Computed values

According to r2SCAN meta-GGA, the (1-10) C10InN20Zn9 surface (P1) has a surface energy per unit area of 0.44 J/m². According to r2SCAN+rVV10, the (110) HfO8Ti3 surface (P2/c) has a surface energy per unit area of 1.43 J/m².